We ran rev-vdW-DF2 on trigonal S2 Se2 Te2 W3 in P3m1 (under an applied pressure of 1.5 GPa) and found that its theoretical min. direct gap is 1.476 eV.